Calculated properties

r2SCAN+D3(BJ) run on VZr2Se5S in Cm, no. 8 finished: volume = 23.4 Å³/atom